Calculated properties

Q: What does r²SCAN molecular dynamics give for the recoil ejection of In from the surface of initially bare amorphous InGaZnO4, with O replaced by 2 F at 7.7 per nm² (kick along the outward normal to the In atom, which has 2 In-O and 4 In-F bonds to the surface and lies 1.78 Å below the highest atom, 1.16 nm² cell at 0 K, one trajectory after a recoil of 8.822 eV, the departing fragment being the kicked atoms with any ligands that hung on them, less any that have broken away) (remark: may be off, as the trajectory didn't conserve energy well; a learned potential made the glass)?
A: The largest surface-ward force on the departing fragment is 4.46 eV/Å and the rise of the departing fragment at the greatest force is 0.64 Å.